Simulation summary

gas-phase oxygen transfer Rh(C2H4)2(acac) + N2O → RhO(C2H4)2(acac) + N2, acac: acetylacetonate / ωB97X-D3(BJ) / Rh-O distance (new bond in the first product) 1.72 Å / Rh-O Mayer bond order (new bond in the first product) 1.67 / Hirshfeld charge on the Rh in the first product 0.54 e